Calculated properties

Crystal & Space group & System & Functional & Defect formation enthalpy ΔH$_f$ [eV] \\
\hline
ScInGaN3 & C2 & neutral O interstitial, 36-atom cell, from the pure elements & DFT (r2SCAN) & 0.09 \\